Relaxed structures from a DFT study of Zn on Si's site near the interface of amorphous SiO2 on amorphous InGaZnO4 (model 2)

They can include metastable forms and reference structures, such as a clean host or a free molecule. Learned potentials proposed many of the starting structures, and made any amorphous part.

A periodic cell (Ga20In20O150Si34Zn21), relaxed in r2SCAN:
245
Lattice="11 0 0 0 11 0 0 0 26.7144" pbc="T T T"
O 7.042 1.166 0.075
O 4.817 2.586 0.07
O 2.48 3.881 0.089
In 8.384 5.518 0.087
Zn 9.022 1.204 0.16
In 10.862 9.283 0.247
O 7.212 3.727 0.548
Zn 10.936 3.429 0.571
Zn 5.579 10.984 0.603
O 10.126 7.363 0.688
O 6.823 6.786 0.785
Ga 2.601 10.772 0.938
Zn 2.641 7.444 0.988
O 6.563 9.316 0.999
O 9.517 10.561 1.049
O 1.702 9.191 1.569
O 9.556 2.426 1.666
Zn 2.258 2.795 1.714
O 3.977 6.28 1.657
O 4.199 0.204 1.93
O 1.539 0.985 1.962
O 9.834 8.004 2.046
O 8.971 5.31 2.12
O 0.802 4.298 2.23
Zn 10.797 6.161 2.384
In 8.175 9.427 2.425
Zn 10.475 0.854 2.477
In 7.948 3.399 2.638
In 5.727 6.68 2.611
O 1.544 6.918 2.728
O 3.274 3.321 3.235
In 2.839 5.331 3.219
O 6.591 2.092 3.5
O 7.415 7.674 3.539
Ga 1.709 8.637 3.466
Ga 4.607 10.307 3.465
O 8.92 10.988 3.578
O 6.75 5.097 3.683
O 3.6 8.769 3.689
Ga 8.47 6.037 3.824
O 6.419 10.225 3.806
Zn 4.771 2.433 4.008
Zn 1.967 0.841 4.081
In 0.11 3.658 4.071
O 0.232 1.646 4.246
O 9.114 3.965 4.439
O 4.433 6.275 4.423
O 10.134 6.514 4.439
O 3.854 0.643 4.519
O 0.975 10.029 4.462
Ga 7.327 0.755 4.558
Zn 10.091 0.144 5.157
O 1.581 4.742 5.204
Zn 6.851 8.694 5.219
Ga 5.75 5.168 5.353
Ga 3.707 7.763 5.442
O 1.78 7.8 5.459
O 4.617 3.666 5.662
O 8.65 1.351 5.767
O 5.014 9.051 5.988
O 8.355 9.556 6.076
Ga 2.818 3.664 6.182
In 0.258 6.373 6.192
O 6.616 6.756 6.189
O 6.176 0.974 6.281
Ga 1.125 9.481 6.348
O 2.442 1.848 6.372
In 4.256 0.139 6.529
In 9.004 3.279 6.484
O 7.049 4.266 6.457
O 0.055 10.972 6.852
O 3.921 6.716 7.023
O 9.549 5.33 7.197
O 2.683 9.883 7.243
Zn 6.11 2.737 7.275
Zn 7.855 0.433 7.371
Ga 0.919 1.49 7.402
O 10.907 3.03 7.403
Ga 7.729 5.83 7.371
O 10.893 8.341 7.418
Zn 5.505 7.765 7.522
Ga 9.068 8.857 7.576
O 2.81 4.151 7.952
O 8.011 2.316 8.189
O 1.061 6.122 8.231
Ga 2.966 5.987 8.386
O 8.213 7.441 8.392
O 4.4 0.65 8.602
Zn 0.019 4.502 8.692
O 8.386 10.148 8.782
Zn 3.315 2.509 8.876
O 5.394 3.093 9.031
O 1.64 1.427 9.104
O 7.196 5.277 9.115
O 5.4 8.774 9.071
Ga 0.661 7.856 9.229
In 3.513 9.749 9.169
O 2.572 7.783 9.558
O 4.195 5.812 9.806
Ga 8.734 6.201 9.839
Ga 8.588 2.74 9.855
Ga 5.652 4.674 9.943
O 0.505 9.614 10.027
Zn 9.829 10.596 10.037
O 9.939 1.53 10.194
O 9.496 4.41 10.186
O 10.335 7.117 10.26
In 7.031 8.957 10.298
In 5.27 1.369 10.434
Ga 0.676 2.006 10.529
O 1.028 3.827 10.836
O 3.663 2.641 10.859
O 7.346 2.186 11.135
Ga 3.704 7.12 11.125
O 3.481 10.618 11.063
O 7.888 7.141 11.204
O 6.094 10.648 11.301
O 8.723 9.756 11.521
Ga 2.727 3.933 11.655
In 1.56 10.142 11.746
O 5.888 4.765 11.782
Zn 10.574 4.684 11.942
O 5.308 7.893 11.867
O 0.89 1.123 12.116
O 2.975 5.712 12.21
In 9.658 7.971 12.267
O 2.705 8.292 12.285
In 7.631 0.416 12.437
Zn 6.911 3.415 12.697
In 4.394 9.668 12.745
In 6.693 6.441 12.786
O 10.77 6.314 12.873
Zn 1.46 7.062 13.151
O 0.293 9.097 13.297
O 2.587 3.457 13.431
O 6.205 1.843 13.492
O 10.317 3.457 13.625
O 8.057 4.741 13.594
O 2.428 10.524 13.808
O 8.928 0.628 13.919
In 0.956 2.121 13.903
O 8.172 7.599 13.858
In 3.488 5.125 14.228
O 5.585 10.487 14.185
O 5.283 6.281 14.41
Si 1.127 9.88 14.489
Si 9.162 4.082 14.614
Si 5.609 1 14.748
O 0.162 0.09 15.028
O 2.171 6.524 15.053
O 4.155 1.584 15.18
Si 9.526 10.931 15.207
Si 8.158 8.088 15.399
O 8.313 2.995 15.474
O 9.076 9.406 15.452
O 4.007 8.283 15.604
O 1.655 2.537 15.735
Si 5.296 7.307 15.701
O 9.852 4.989 15.794
O 6.58 8.248 15.777
O 1.416 8.926 15.755
Si 2.51 7.782 16.032
O 6.571 1.137 16.059
Si 3.195 2.485 16.091
O 3.929 4.047 16.113
O 9.159 0.738 16.549
Si 7.963 1.82 16.522
O 8.683 7.112 16.558
O 5.115 6.292 16.954
Si 9.394 5.791 17.13
Si 4.698 4.798 17.398
O 3.231 2.038 17.627
O 2.55 7.497 17.607
O 5.989 3.968 17.803
O 7.92 2.351 18.044
O 8.384 4.958 18.089
O 10.6 6.262 18.105
O 0.783 0.853 18.29
Si 7.402 3.773 18.578
O 3.687 4.841 18.63
Si 2.042 1.848 18.697
O 9.912 9.824 19.121
O 1.399 3.248 19.183
Si 2.622 7.927 19.163
Si 10.882 0.115 19.432
O 3.026 9.476 19.376
Si 10.89 6.588 19.674
O 1.194 7.53 19.791
O 2.906 1.138 19.87
O 3.716 7.064 19.968
Si 3.801 5.465 20.13
O 9.938 1.195 20.213
O 7.234 3.713 20.181
O 0.082 5.169 20.45
O 9.743 7.496 20.387
Si 2.579 10.658 20.404
Si 9.339 9.059 20.474
O 0.981 10.554 20.498
Si 1.232 4.027 20.596
O 5.212 5.189 20.794
O 7.744 9.092 20.803
O 2.605 4.803 20.975
Si 6.372 4.288 21.435
Si 9.385 0.675 21.656
O 0.967 2.882 21.702
O 9.848 10.065 21.706
O 7.769 0.571 21.768
O 3.216 10.566 21.851
O 5.702 9.923 22.142
Si 7.29 10.031 22.071
O 5.662 3.113 22.301
O 7.265 5.253 22.337
O 9.935 1.653 22.806
Si 4.413 10.509 22.901
Si 0.409 2.29 23.093
O 8.716 7.239 23.366
O 9.519 4.772 23.516
O 7.93 9.677 23.535
O 4.806 0.936 23.561
Si 8.195 5.697 23.574
Si 5.215 2.509 23.724
O 1.193 1.052 23.814
O 3.873 9.407 23.944
O 0.564 3.452 24.189
O 0.772 6.058 24.185
Si 8.768 8.532 24.324
O 3.923 3.251 24.419
Si 10.807 4.85 24.504
Zn 0.956 7.787 24.665
O 6.456 2.712 24.765
O 10.311 8.847 24.812
O 7.466 5.602 24.985
Si 1.135 0.985 25.446
Si 3.904 8.869 25.451
O 5.287 8.047 25.701
O 7.962 8.34 25.725
O 2.588 7.941 25.76
Si 3.433 2.934 25.947
O 2.606 1.509 25.966
O 1.276 10.485 26.047
O 10.849 1.719 26.116
O 10.271 4.79 26.07
Si 6.405 2.624 26.394
O 3.966 10.124 26.453
Si 6.625 8.115 26.599

A periodic cell (Ga20In20O150Si34Zn21, charge -1, net moment 1 μB), relaxed in r2SCAN:
245
Lattice="11 0 0 0 11 0 0 0 26.7144" pbc="T T T"
O 4.696 2.833 0.026
O 6.867 1.226 0.135
In 8.231 5.498 0.107
Zn 2.759 6.459 0.053
O 0.767 7.053 0.229
Zn 8.857 1.272 0.264
In 10.755 9.223 0.34
Zn 10.735 3.497 0.61
O 7.159 3.741 0.612
Zn 5.483 10.942 0.582
O 6.741 6.781 0.83
O 6.563 9.362 1.01
Ga 2.515 10.555 1.011
O 9.489 10.682 1.069
O 9.581 8.057 1.602
O 1.535 9.089 1.632
O 3.806 6.365 1.666
Zn 2.308 2.547 1.753
O 9.479 2.479 1.798
O 4.115 0.032 1.921
Zn 10.742 6.537 1.926
O 0.969 4.086 2.021
O 1.502 0.829 2.062
O 9.061 5.4 2.106
In 8.203 9.398 2.428
Zn 10.427 0.814 2.496
In 5.586 6.698 2.621
In 7.898 3.474 2.757
O 3.429 3.39 3.005
In 2.715 5.338 3.151
O 1.169 6.754 3.194
Ga 1.657 8.523 3.44
O 6.562 2.104 3.527
O 7.286 7.71 3.495
Ga 4.553 10.248 3.512
O 8.881 10.952 3.626
O 6.753 5.136 3.655
O 3.531 8.715 3.743
Ga 8.463 6.171 3.801
O 6.358 10.235 3.834
In 0.102 3.622 3.855
Zn 4.727 2.435 4.018
Zn 1.889 0.694 4.107
O 0.209 1.632 4.266
O 9.204 4.09 4.447
O 4.376 6.235 4.407
O 3.802 0.638 4.505
O 0.948 9.925 4.498
Ga 7.287 0.743 4.562
O 9.676 6.932 4.884
Zn 10.059 0.144 5.181
O 1.516 4.639 5.154
Zn 6.823 8.691 5.208
Ga 5.721 5.161 5.336
Ga 3.676 7.715 5.478
O 4.567 3.664 5.642
O 8.622 1.388 5.742
O 1.786 7.751 5.653
O 4.967 9.034 6.011
In 0.2 6.357 6.134
Ga 2.769 3.645 6.186
O 6.592 6.743 6.172
O 8.228 9.636 6.158
O 6.142 0.982 6.281
O 2.463 1.819 6.433
O 7.055 4.247 6.404
Ga 1.106 9.434 6.382
In 4.222 0.15 6.529
In 9.05 3.277 6.468
O 0.032 10.953 6.854
O 3.972 6.64 7.036
Zn 6.135 2.734 7.263
O 9.552 5.263 7.287
Ga 7.74 5.817 7.319
O 2.643 9.934 7.285
Zn 7.832 0.41 7.353
Ga 0.924 1.442 7.433
O 10.901 2.966 7.474
Zn 5.518 7.747 7.525
O 10.856 8.353 7.475
Ga 9.043 8.845 7.56
O 2.775 4.126 7.959
O 8.017 2.29 8.18
O 1.054 6.114 8.213
Ga 2.952 5.965 8.377
O 8.197 7.422 8.37
O 4.423 0.624 8.615
Zn 0.023 4.495 8.676
O 8.381 10.126 8.815
Zn 3.316 2.479 8.865
O 5.391 3.082 9.012
O 1.649 1.375 9.138
O 7.186 5.26 9.079
O 5.395 8.725 9.096
Ga 0.65 7.827 9.217
In 3.526 9.729 9.167
O 2.571 7.765 9.559
Ga 8.601 2.715 9.84
O 4.17 5.771 9.819
Ga 8.728 6.168 9.803
Ga 5.653 4.662 9.921
Zn 9.839 10.572 10.034
O 0.49 9.566 10.074
O 9.937 1.504 10.236
O 9.483 4.383 10.21
O 10.337 7.062 10.256
In 7.058 8.949 10.276
In 5.293 1.355 10.42
Ga 0.678 1.987 10.542
O 3.682 2.621 10.857
O 1.041 3.802 10.859
O 7.349 2.162 11.123
Ga 3.708 7.104 11.116
O 3.499 10.593 11.068
O 7.9 7.124 11.182
O 6.112 10.627 11.307
O 8.742 9.733 11.543
Ga 2.749 3.915 11.65
In 1.583 10.122 11.749
O 5.905 4.747 11.767
Zn 10.577 4.678 11.925
O 5.315 7.86 11.878
O 0.912 1.101 12.128
O 2.983 5.695 12.219
In 9.685 7.944 12.238
O 2.724 8.273 12.293
In 7.665 0.401 12.423
Zn 6.93 3.397 12.677
In 4.43 9.651 12.733
In 6.717 6.424 12.764
O 10.791 6.294 12.88
Zn 1.48 7.046 13.154
O 0.321 9.068 13.316
O 2.638 3.43 13.435
O 6.241 1.826 13.5
O 10.352 3.439 13.629
O 8.087 4.718 13.579
O 2.462 10.505 13.812
O 8.961 0.648 13.91
In 0.996 2.112 13.901
O 8.207 7.566 13.852
In 3.525 5.112 14.216
O 5.626 10.459 14.189
O 5.329 6.248 14.411
Si 1.162 9.861 14.492
Si 9.191 4.067 14.602
Si 5.651 0.972 14.748
O 0.196 0.072 15.029
O 2.216 6.506 15.069
O 4.191 1.538 15.187
Si 9.558 10.934 15.188
Si 8.21 8.072 15.385
O 9.083 9.418 15.422
O 8.332 2.995 15.474
O 4.065 8.256 15.608
O 1.698 2.508 15.742
Si 5.346 7.27 15.702
O 9.886 4.973 15.783
O 6.638 8.196 15.799
O 1.469 8.916 15.764
Si 2.563 7.771 16.034
O 6.608 1.118 16.065
Si 3.24 2.459 16.084
O 3.99 4.013 16.094
O 9.201 0.738 16.539
Si 7.999 1.813 16.516
O 8.805 7.14 16.551
O 5.165 6.252 16.954
Si 9.445 5.782 17.117
Si 4.724 4.765 17.395
O 3.294 2.038 17.631
O 2.61 7.504 17.614
O 5.992 3.936 17.875
O 7.965 2.354 18.037
O 8.379 4.976 18.039
O 10.652 6.187 18.126
O 0.887 0.799 18.291
Si 7.447 3.774 18.578
O 3.656 4.832 18.582
Si 2.131 1.805 18.715
O 10.031 9.776 19.129
O 1.458 3.171 19.248
Si 2.693 7.892 19.178
Si 10.987 0.074 19.437
O 3.112 9.43 19.432
Si 10.962 6.521 19.689
O 1.27 7.461 19.796
O 3.018 1.087 19.866
O 3.795 7.022 19.962
Si 3.838 5.419 20.09
O 10.059 1.154 20.23
O 7.373 3.729 20.191
O 9.828 7.444 20.4
Si 2.668 10.626 20.441
O 0.144 5.107 20.476
Si 9.451 9.012 20.48
O 1.072 10.525 20.519
Si 1.302 3.976 20.647
O 5.264 5.08 20.673
O 7.854 9.071 20.758
O 2.671 4.776 20.983
Si 6.44 4.283 21.404
Si 9.522 0.624 21.676
O 9.948 10.004 21.728
O 7.908 0.558 21.753
O 1.082 2.863 21.793
O 5.776 10.027 21.862
O 3.253 10.579 21.915
Si 7.366 10.031 21.994
O 5.782 3.096 22.285
O 7.202 5.349 22.313
O 10.08 1.57 22.843
Si 4.578 10.519 22.809
Si 0.491 2.308 23.19
O 8.714 7.222 23.422
O 5 0.906 23.512
O 7.878 9.636 23.499
O 9.366 4.702 23.557
Si 8.104 5.713 23.598
Si 5.283 2.49 23.691
O 4.285 9.368 23.861
O 1.301 1.18 24.044
O 0.558 6.132 24.058
O 0.495 3.528 24.226
O 3.892 3.126 24.259
Si 8.731 8.536 24.355
Si 10.682 4.899 24.492
O 6.434 2.775 24.808
Zn 0.88 7.759 24.808
O 10.241 8.889 24.898
O 7.332 5.62 24.987
O 2.694 7.949 25.414
Si 3.966 8.925 25.361
Si 1.048 1.188 25.666
O 7.912 8.304 25.739
Si 3.401 3.293 25.809
O 5.241 8.042 25.831
O 10.169 4.907 26.083
O 10.65 1.846 26.155
O 2.755 4.665 26.175
O 1.216 10.684 26.245
O 2.305 2.109 26.301
O 3.862 10.235 26.301
Si 6.292 2.699 26.436
Si 6.603 8.131 26.665

A periodic cell (Ga20In20O150Si34Zn21, charge -1, net moment 1 μB), relaxed in r2SCAN:
245
Lattice="11 0 0 0 11 0 0 0 26.7144" pbc="T T T"
O 4.704 2.812 0.007
In 8.346 5.552 0.061
O 10.609 7.205 0.095
O 6.872 1.25 0.176
Zn 8.858 1.263 0.232
In 10.767 9.273 0.424
Zn 10.754 3.427 0.602
O 7.168 3.8 0.602
Zn 5.46 10.98 0.563
O 6.834 6.821 0.823
O 6.483 9.358 1.012
Ga 2.504 10.585 1.035
O 9.393 10.639 1.061
O 3.934 6.31 1.64
Zn 2.306 2.571 1.737
O 1.562 9.127 1.651
O 9.468 2.465 1.782
O 4.107 0.096 1.921
Zn 10.827 6.494 1.882
O 0.966 4.107 1.989
O 1.47 0.875 2.054
O 9.088 5.463 2.103
O 9.841 8.235 2.223
Zn 10.406 0.842 2.517
In 8.105 9.495 2.458
In 5.668 6.715 2.624
In 7.927 3.528 2.739
O 3.433 3.402 2.99
In 2.785 5.362 3.14
O 1.247 6.75 3.125
Ga 1.642 8.547 3.43
O 6.583 2.17 3.539
O 7.304 7.764 3.51
Ga 4.551 10.279 3.501
O 8.884 0.021 3.634
O 6.813 5.185 3.669
O 3.535 8.745 3.736
Ga 8.528 6.247 3.783
O 6.367 10.29 3.82
In 0.153 3.652 3.858
Zn 4.737 2.46 4.012
Zn 1.893 0.713 4.099
O 0.227 1.665 4.288
O 9.252 4.113 4.436
O 4.413 6.269 4.396
O 3.807 0.666 4.505
O 0.952 9.953 4.507
Ga 7.293 0.811 4.579
O 9.681 6.956 4.958
Zn 10.071 0.167 5.193
O 1.548 4.669 5.163
Zn 6.833 8.725 5.235
Ga 5.757 5.189 5.333
Ga 3.686 7.746 5.461
O 4.587 3.701 5.626
O 1.788 7.77 5.62
O 8.64 1.418 5.761
O 4.983 9.063 6.001
Ga 2.799 3.673 6.195
In 0.229 6.368 6.169
O 6.603 6.769 6.187
O 8.256 9.664 6.157
O 6.156 1.008 6.282
O 7.082 4.271 6.404
Ga 1.12 9.454 6.381
In 4.231 0.179 6.532
O 2.499 1.846 6.457
In 9.084 3.31 6.463
O 0.051 10.975 6.865
O 3.963 6.678 7.027
Zn 6.17 2.76 7.274
O 9.571 5.28 7.312
Ga 7.76 5.842 7.324
O 2.663 9.939 7.282
Zn 7.858 0.437 7.365
Ga 0.946 1.464 7.437
O 10.931 2.993 7.478
Zn 5.515 7.767 7.526
O 10.881 8.372 7.486
Ga 9.065 8.863 7.561
O 2.807 4.153 7.966
O 8.04 2.317 8.184
O 1.072 6.127 8.229
Ga 2.971 5.991 8.384
O 8.217 7.445 8.379
O 4.44 0.634 8.621
Zn 0.045 4.503 8.705
O 8.399 10.143 8.817
Zn 3.334 2.498 8.869
O 5.407 3.094 9.015
O 1.67 1.389 9.142
O 7.199 5.279 9.079
O 5.409 8.742 9.097
Ga 0.664 7.844 9.232
In 3.537 9.744 9.173
O 2.585 7.779 9.57
Ga 8.617 2.726 9.849
O 4.191 5.793 9.821
Ga 8.743 6.178 9.809
Ga 5.668 4.676 9.923
Zn 9.855 10.581 10.043
O 0.509 9.58 10.087
O 9.953 1.513 10.239
O 9.494 4.394 10.223
O 10.351 7.074 10.266
In 7.077 8.953 10.273
In 5.308 1.363 10.425
Ga 0.696 1.989 10.548
O 3.699 2.633 10.863
O 1.052 3.809 10.858
O 7.363 2.164 11.125
Ga 3.718 7.108 11.131
O 3.509 10.6 11.078
O 7.909 7.128 11.19
O 6.126 10.63 11.307
O 8.758 9.735 11.546
Ga 2.757 3.919 11.66
O 5.917 4.751 11.768
In 1.595 10.122 11.769
Zn 10.588 4.678 11.936
O 5.326 7.863 11.884
O 0.924 1.103 12.135
O 2.998 5.696 12.232
In 9.692 7.943 12.25
O 2.736 8.275 12.308
In 7.678 0.401 12.426
Zn 6.933 3.396 12.678
In 4.447 9.653 12.735
In 6.719 6.426 12.772
O 10.803 6.295 12.89
Zn 1.488 7.054 13.178
O 0.333 9.058 13.336
O 2.627 3.434 13.443
O 6.252 1.82 13.5
O 10.351 3.432 13.626
O 8.089 4.717 13.58
O 2.467 10.502 13.828
O 8.976 0.65 13.911
In 0.994 2.107 13.911
O 8.207 7.567 13.858
In 3.517 5.107 14.239
O 5.645 10.45 14.193
O 5.322 6.246 14.421
Si 1.171 9.855 14.513
Si 9.191 4.061 14.599
Si 5.66 0.966 14.748
O 0.199 0.066 15.041
O 2.219 6.505 15.1
O 4.195 1.526 15.171
Si 9.56 10.934 15.195
Si 8.211 8.068 15.393
O 9.073 9.422 15.426
O 8.331 2.991 15.474
O 4.068 8.249 15.649
Si 5.344 7.255 15.722
O 1.703 2.492 15.75
O 9.89 4.965 15.775
O 6.642 8.174 15.819
O 1.477 8.915 15.789
O 6.609 1.12 16.07
Si 3.246 2.428 16.089
O 3.995 3.982 16.105
Si 2.564 7.766 16.075
O 9.203 0.739 16.544
Si 8.001 1.814 16.522
O 8.827 7.14 16.55
O 5.153 6.228 16.966
Si 9.453 5.773 17.11
Si 4.718 4.74 17.408
O 3.301 1.961 17.623
O 2.601 7.505 17.657
O 5.99 3.925 17.9
O 7.97 2.357 18.041
O 8.374 4.979 18.026
O 10.666 6.157 18.115
O 0.896 0.703 18.276
Si 7.454 3.776 18.586
O 3.635 4.789 18.581
Si 2.126 1.726 18.697
O 10.033 9.689 19.101
O 1.438 3.102 19.191
Si 2.675 7.84 19.236
Si 10.973 10.998 19.42
O 3.098 9.367 19.538
Si 10.939 6.461 19.691
O 1.248 7.395 19.837
O 3.001 1.03 19.871
O 3.771 6.944 20.002
Si 3.801 5.339 20.106
O 10.012 1.084 20.165
O 7.399 3.747 20.2
O 0.105 5.025 20.445
O 9.781 7.373 20.381
Si 9.397 8.943 20.439
O 1.038 10.497 20.547
Si 2.636 10.594 20.5
Si 1.26 3.885 20.6
O 5.212 4.964 20.701
O 7.79 9.013 20.686
O 2.619 4.685 20.969
Si 6.443 4.245 21.421
O 7.827 0.509 21.63
Si 9.446 0.563 21.603
O 1.035 2.735 21.71
O 9.871 9.947 21.678
O 5.686 9.933 21.841
Si 7.284 9.986 21.909
O 3.203 10.6 21.986
O 5.86 3.007 22.29
O 7.141 5.36 22.326
O 10.012 1.491 22.782
Si 4.543 10.447 22.851
Si 0.439 2.204 23.115
O 8.685 7.263 23.407
O 7.791 9.653 23.42
O 9.357 4.742 23.47
O 5.067 0.81 23.552
Si 8.094 5.747 23.574
Si 5.342 2.406 23.691
O 4.206 9.292 23.906
O 1.253 1.102 24.001
O 0.457 3.449 24.111
O 3.93 3.038 24.217
O 0.592 6.043 24.153
Si 8.676 8.608 24.31
Si 10.656 4.807 24.448
O 6.467 2.75 24.819
O 10.16 9.029 24.817
O 7.356 5.65 24.983
Zn 0.598 7.649 25.01
Si 3.844 8.894 25.417
Si 1.034 1.153 25.625
O 2.551 7.923 25.578
O 7.78 8.411 25.664
Si 3.426 3.241 25.755
O 5.095 7.945 25.929
O 10.097 4.655 25.997
O 10.635 1.787 26.131
O 2.828 4.652 26.085
O 2.284 2.11 26.241
O 3.838 10.235 26.313
O 1.224 10.678 26.256
Si 6.317 2.725 26.45
Zn 3.257 6.386 26.593
Si 6.543 8.137 26.646

A periodic cell (Ga20In20O150Si34Zn21, charge -2), relaxed in r2SCAN:
245
Lattice="11 0 0 0 11 0 0 0 26.7144" pbc="T T T"
O 4.734 2.756 0.014
O 6.893 1.154 0.115
Zn 2.728 6.445 0.164
O 0.775 7.093 0.177
Zn 8.88 1.136 0.253
Zn 10.613 3.39 0.511
O 7.187 3.707 0.526
In 10.915 9.021 0.528
O 6.605 6.758 0.679
Zn 5.489 10.924 0.672
O 6.65 9.361 0.914
O 9.577 10.543 1.025
Ga 2.533 10.611 1.134
Zn 2.264 2.721 1.649
Zn 0.07 6.111 1.649
O 9.406 2.426 1.738
O 3.806 6.413 1.742
O 0.807 4.156 1.916
O 1.55 9.245 1.865
O 4.137 0.23 1.996
O 9.068 5.469 1.984
O 1.492 0.981 2.057
O 9.725 8.092 2.152
In 8.179 9.55 2.394
Zn 10.46 0.857 2.477
In 5.653 6.66 2.577
In 7.956 3.608 2.806
O 3.257 3.428 3.102
O 1.152 6.712 3.213
In 2.814 5.449 3.319
Ga 8.979 6.836 3.343
O 7.298 7.761 3.412
O 6.584 2.157 3.509
O 6.49 4.985 3.495
Ga 4.554 10.324 3.545
O 8.9 0.074 3.578
Ga 1.603 8.509 3.562
O 3.504 8.825 3.83
O 6.38 10.284 3.804
Zn 4.742 2.523 3.935
In 0.23 3.622 3.863
Zn 1.913 0.704 4.059
O 0.271 1.653 4.337
O 9.328 3.99 4.428
O 3.799 0.709 4.545
Ga 7.307 0.816 4.544
O 4.413 6.347 4.468
O 0.89 9.975 4.574
O 9.635 6.953 5.006
Zn 10.094 0.15 5.168
O 1.555 4.675 5.222
Ga 5.799 5.177 5.238
Zn 6.855 8.683 5.173
Ga 3.712 7.82 5.516
O 4.601 3.711 5.635
O 1.787 7.793 5.614
O 8.649 1.373 5.761
O 5.043 9.102 6.043
In 0.232 6.366 6.129
O 6.595 6.768 6.144
O 8.271 9.649 6.097
Ga 2.832 3.679 6.224
O 6.163 1.025 6.279
O 7.125 4.268 6.326
In 9.109 3.28 6.425
Ga 1.102 9.479 6.419
In 4.251 0.19 6.541
O 2.549 1.866 6.577
O 0.022 10.984 6.921
O 3.939 6.779 7.09
Zn 6.161 2.802 7.215
Ga 7.801 5.845 7.216
Zn 7.833 0.437 7.335
O 9.597 5.27 7.294
O 2.672 9.934 7.282
Ga 0.943 1.459 7.456
O 10.921 2.977 7.515
Zn 5.579 7.756 7.527
O 10.875 8.376 7.487
Ga 9.059 8.864 7.51
O 2.81 4.181 7.991
O 8.024 2.328 8.16
O 1.064 6.145 8.226
O 8.214 7.442 8.317
Ga 2.96 6.016 8.396
O 4.455 0.608 8.634
Zn 0.032 4.524 8.674
Zn 3.316 2.475 8.833
O 8.374 10.139 8.78
O 5.398 3.101 8.977
O 7.182 5.291 9.004
O 5.405 8.701 9.123
O 1.656 1.362 9.171
Ga 0.639 7.837 9.22
In 3.551 9.721 9.162
O 2.558 7.789 9.6
Ga 8.593 2.745 9.815
O 4.185 5.806 9.827
Ga 8.703 6.187 9.754
Ga 5.663 4.692 9.87
Zn 9.838 10.595 9.986
O 0.461 9.565 10.084
O 9.909 1.519 10.245
O 9.455 4.407 10.21
O 10.319 7.062 10.246
In 7.075 8.99 10.253
In 5.315 1.385 10.397
Ga 0.655 1.992 10.533
O 3.692 2.631 10.835
O 1.019 3.806 10.855
O 7.343 2.182 11.111
Ga 3.7 7.117 11.129
O 7.876 7.145 11.146
O 3.489 10.58 11.07
O 6.109 10.648 11.315
O 8.741 9.757 11.52
Ga 2.737 3.91 11.618
O 5.912 4.758 11.726
In 1.573 10.119 11.736
Zn 10.543 4.695 11.9
O 5.29 7.865 11.919
O 0.882 1.093 12.115
O 2.96 5.686 12.201
In 9.668 7.955 12.201
O 2.704 8.272 12.318
In 7.681 0.432 12.395
Zn 6.895 3.404 12.663
In 6.7 6.432 12.736
In 4.418 9.664 12.734
O 10.752 6.301 12.874
Zn 1.451 7.028 13.117
O 0.284 9.081 13.296
O 2.622 3.407 13.405
O 6.214 1.829 13.497
O 10.323 3.454 13.612
O 8.053 4.728 13.57
O 8.178 7.576 13.825
O 2.429 10.515 13.813
O 8.965 0.684 13.892
In 0.958 2.114 13.866
In 3.504 5.084 14.187
O 5.578 10.462 14.219
O 5.31 6.2 14.408
Si 1.131 9.854 14.477
Si 9.16 4.074 14.583
Si 5.615 0.982 14.747
O 0.167 0.052 15.044
O 2.172 6.467 15.012
O 4.157 1.552 15.196
Si 9.53 10.948 15.174
O 8.3 2.997 15.449
Si 8.175 8.078 15.357
O 9.001 9.45 15.39
O 4.028 8.201 15.615
O 1.631 2.501 15.712
Si 5.315 7.22 15.698
O 1.44 8.883 15.732
O 9.845 4.972 15.777
O 6.606 8.148 15.794
Si 2.512 7.717 15.99
O 6.576 1.133 16.064
Si 3.167 2.445 16.079
O 3.899 4.003 16.102
O 9.171 0.748 16.527
Si 7.972 1.824 16.5
O 8.829 7.179 16.52
O 5.136 6.211 16.959
Si 9.378 5.787 17.097
Si 4.654 4.735 17.395
O 3.177 1.999 17.619
O 2.505 7.375 17.556
O 5.9 3.86 17.856
O 8.226 5.022 17.946
O 7.953 2.38 18.017
O 10.545 6.117 18.17
O 0.771 0.771 18.363
Si 7.374 3.785 18.534
O 3.603 4.817 18.594
Si 2.037 1.773 18.73
Si 2.574 7.855 19.093
O 2.962 9.415 19.22
O 9.939 9.723 19.247
O 1.406 3.152 19.275
Si 10.912 0.019 19.534
Si 10.882 6.478 19.72
O 1.161 7.46 19.75
O 2.955 1.048 19.853
O 3.673 7.037 19.935
O 7.322 3.775 20.143
Si 3.787 5.438 20.089
O 9.977 1.089 20.333
Si 2.643 10.55 20.347
O 0.128 5.081 20.516
O 9.754 7.38 20.463
O 5.25 5.198 20.633
Si 9.392 8.948 20.612
O 1.054 10.479 20.568
Si 1.281 3.946 20.686
O 2.663 4.74 21
O 7.815 8.985 21.008
Si 6.448 4.42 21.356
O 3.44 10.335 21.686
Si 9.476 0.554 21.793
O 1.063 2.815 21.816
O 9.949 9.949 21.823
O 7.864 0.455 21.945
O 7.294 5.51 22.153
O 5.803 3.298 22.31
Si 7.399 9.918 22.3
O 5.822 9.771 22.403
O 10.072 1.517 22.919
Si 4.494 10.539 22.869
O 4.877 1.061 23.212
Si 0.499 2.238 23.223
O 9.368 4.655 23.451
Si 8.154 5.728 23.506
O 8.849 7.211 23.462
Si 5.264 2.569 23.638
O 8.064 9.615 23.759
O 1.339 1.107 24.038
O 0.572 6.04 23.957
O 3.819 9.806 24.099
O 0.485 3.457 24.249
O 3.91 3.219 24.28
Si 10.668 4.843 24.424
Si 8.948 8.455 24.49
O 6.428 2.657 24.767
O 7.293 5.572 24.833
Zn 0.994 7.537 24.933
O 10.434 8.817 24.996
O 2.915 7.723 25.374
O 5.528 8.305 25.443
Si 3.998 8.899 25.411
Si 1.105 1.086 25.673
Si 3.432 3.268 25.842
O 8.167 8.075 25.887
O 10.09 4.827 25.99
O 10.682 1.72 26.132
O 2.344 2.061 26.263
O 1.343 10.626 26.302
Si 6.329 2.628 26.405
O 2.776 4.586 26.371
Si 6.68 8.143 26.556
In 8.159 5.477 26.695
O 3.92 9.901 26.667
